Simulation summary

[r2SCAN+rVV10] intermetallic LaRhBi2 in P4/nmm (remark: the magnetic order is undecided): net magnetic moment = 0.11 μB per atom
[r2SCAN+rVV10] copper mercury gallium telluride CuHg2GaTe4 in I-42m: net magnetic moment = 0.00 μB per atom
[r2SCAN] A15 V3Ge (remark: the magnetic order is undecided): net magnetic moment = 0.12 μB per atom
[r2SCAN+rVV10] intermetallic LaGaSn in P3m1: net magnetic moment = 0.00 μB per atom
[r2SCAN+rVV10] Rb2P3 in Fmmm: net magnetic moment = 0.00 μB per atom
[r2SCAN] hafnium zirconium oxide Hf3ZrO in Cm: net magnetic moment = 0.00 μB per atom
[r2SCAN+rVV10] Ag2CdSiSe3S in Cm: net magnetic moment = 0.00 μB per atom
[r2SCAN+U+rVV10] lead manganese chloride PbMn2Cl6 in P-31m: net magnetic moment = 0.00 μB per atom
[r2SCAN] lanthanum copper telluride LaCuTe2 in R-3m: net magnetic moment = 0.00 μB per atom
[r2SCAN] niobium gallium carbide MAX phase in P63/mmc: net magnetic moment = 0.00 μB per atom
[HSE06] yttrium indium nitride YIn3N4 in Cm: net magnetic moment = 0.00 μB per atom
[HSE06] PbNb2O6 (lead niobate) in C2/c: net magnetic moment = 0.00 μB per atom
[r2SCAN+rVV10] PbFCl-type zirconium oxide sulfide: net magnetic moment = 0.00 μB per atom
[r2SCAN+U] NiSiO3 (nickel metasilicate) in C2/c: net magnetic moment = 0.00 μB per atom
[r2SCAN+U] magnesium manganese fluoride MgMnF5 in C2/c: net magnetic moment = 0.00 μB per atom
[r2SCAN+U] manganese tin fluoride MnSnF4 in P-1: net magnetic moment = 0.00 μB per atom
[r2SCAN] hcp elemental cadmium in P63/mmc: net magnetic moment = 0.00 μB per atom
[r2SCAN+rVV10] ordered Mg0.75Hg0.25Te in P-43m: net magnetic moment = 0.00 μB per atom
[r2SCAN+rVV10] Pr2Tb3Ga4 in Pnma (remark: 4f moments left out): net magnetic moment = 0.00 μB per atom
[r2SCAN] Pd5B in C2/m: net magnetic moment = 0.00 μB per atom
[HSE06] calcium tantalum oxide Ca4Ta2O9 in P-3c1: net magnetic moment = 0.00 μB per atom
[r2SCAN+rVV10] AgInSiSe4 in I-4: net magnetic moment = 0.00 μB per atom
[r2SCAN] Pu2Sn in P63/mmc: net magnetic moment = 4.00 μB per atom
[r2SCAN] technetium cobalt silicide TcCoSi4 in I4/mcm: net magnetic moment = 0.00 μB per atom